Formula	Symmetry	Case	Functional	Remark	Ionisation energy [eV]
Ga$_2$BN$_3$ (100) surface	Imm2, #44	4.4 Å film	GGA-PBEsol	-	5.42
lithium cadmium borate (001) surface	P-1, #2	11.0 Å film	HSE06	-	6.91
AlInSe$_2$ (100) surface	P-1, #2	4.9 Å film	WC	-	5.03
hexagonal lithium iodate (10-10) surface	-	4.7 Å film	GGA-PBEsol	-	6.28
W3Mo2S6Se4	Cm	sheet, 2 layers	TASK	-	5.27
Ba$_4$PoI$_4$ (110) surface	C2/m, #12	9.2 Å film	N12	-	2.36
Li2CaAg2P2	R-3m	(10-11) surface, 7.3 Å film	MS-B86bl	-	3.28
AuBiO2	-	(001) film, about 12 Å thick (on the ordered crystal's own axes), with As for the outermost Bi	HISS	-	6.32
CsKC2	Pnma	(010) surface, 8.8 Å film	SG4	-	3.15
AlInTe$_3$ (100) surface	P2$_1$/c, #14	12.4 Å film	HSE06	-	5.97
SnGe$_2$ (001) surface	Imma, #74	6.0 Å film, hydrogen-capped	HSEsol	doubtful: this k-mesh is coarse for a metal	4.79
TaSnO$_3$ (100) surface	C2, #5	7.7 Å film	HSE06	-	5.91
MoWS$_3$Se	Pmc2$_1$, #26	sheet, 3 layers	r2SCAN+D3(BJ)-ATM	doubtful	5.84
BiLi$_2$CsBr$_6$ (11-20) surface	R-3, #148	10.4 Å film	r2SCAN+rVV10	-	6.90
AlIn$_2$As$_3$ (100) surface	C2, #5	18.9 Å film	GGA-PBEsol	-	5.04
ZnCaSbH (11-20) surface	R3m, #160	8.6 Å film	GGA-PBEsol	-	4.25